First-principles data

According to r²SCAN+rVV10, As1 Be1 In1 Te1 (R3m, #160) (temperature: 300) has a r2SCAN Boltzmann-transport lattice thermal conductivity κ_l along the best-conducting direction at 300 K of 22.06 W m⁻¹ K⁻¹, a directionally averaged lattice thermal conductivity κ_l at 300 K for a monoisotopic composition (Peierls–Boltzmann equation, r2SCAN) of 20.91 W m⁻¹ K⁻¹, a τ_4ph⁻¹/τ_tot⁻¹ for heat-carrying modes (r2SCAN-BTE, T = 300 K) of 11.1 %, a thermal-conductivity-weighted median phonon mean free path at 300 K from r2SCAN BTE calculations of 155.7 nm, a r2SCAN-BTE κ_l ∥ a at 300 K of 22.06 W m⁻¹ K⁻¹ and a lattice thermal cond. κ_latt ∥ b (T = 300 K, r2SCAN, Boltzmann eq.) of 22.06 W m⁻¹ K⁻¹.
According to r²SCAN, Cu2 Ni1 O8 V2 (P2_1/c, #14) (temperature: 300) (remark: without scattering by spins) has a r2SCAN Boltzmann-transport lattice thermal conductivity κ_l along the best-conducting direction at 300 K of 7.32 W m⁻¹ K⁻¹, a directionally averaged lattice thermal conductivity κ_l at 300 K for a monoisotopic composition (Peierls–Boltzmann equation, r2SCAN) of 6.10 W m⁻¹ K⁻¹, a r2SCAN-BTE κ_l ∥ a at 300 K of 6.65 W m⁻¹ K⁻¹, a lattice thermal cond. κ_latt ∥ b (T = 300 K, r2SCAN, Boltzmann eq.) of 7.32 W m⁻¹ K⁻¹ and a c-axis lattice thermal conductivity at 300 K from the Boltzmann transport equation with r2SCAN of 5.62 W m⁻¹ K⁻¹.
According to r²SCAN+rVV10, S3 Sn13 Te10 (R3, #146) (temperature: 300) has a r2SCAN Boltzmann-transport lattice thermal conductivity κ_l along the best-conducting direction at 300 K of 0.77 W m⁻¹ K⁻¹, a directionally averaged lattice thermal conductivity κ_l at 300 K for a monoisotopic composition (Peierls–Boltzmann equation, r2SCAN) of 0.71 W m⁻¹ K⁻¹, a τ_4ph⁻¹/τ_tot⁻¹ for heat-carrying modes (r2SCAN-BTE, T = 300 K) of 17.8 %, a thermal-conductivity-weighted median phonon mean free path at 300 K from r2SCAN BTE calculations of 11.9 nm, a r2SCAN-BTE κ_l ∥ a at 300 K of 0.77 W m⁻¹ K⁻¹ and a lattice thermal cond. κ_latt ∥ b (T = 300 K, r2SCAN, Boltzmann eq.) of 0.77 W m⁻¹ K⁻¹.
At the r²SCAN+rVV10 level, BaZrTe3 (Pnma) (temperature: 300) shows a r2SCAN Boltzmann-transport lattice thermal conductivity κ_l along the best-conducting direction at 300 K of 1.39 W m⁻¹ K⁻¹, a directionally averaged lattice thermal conductivity κ_l at 300 K for a monoisotopic composition (Peierls–Boltzmann equation, r2SCAN) of 1.23 W m⁻¹ K⁻¹, a τ_4ph⁻¹/τ_tot⁻¹ for heat-carrying modes (r2SCAN-BTE, T = 300 K) of 9.2 %, a thermal-conductivity-weighted median phonon mean free path at 300 K from r2SCAN BTE calculations of 4.5 nm, a r2SCAN-BTE κ_l ∥ a at 300 K of 1.28 W m⁻¹ K⁻¹ and a lattice thermal cond. κ_latt ∥ b (T = 300 K, r2SCAN, Boltzmann eq.) of 1.39 W m⁻¹ K⁻¹.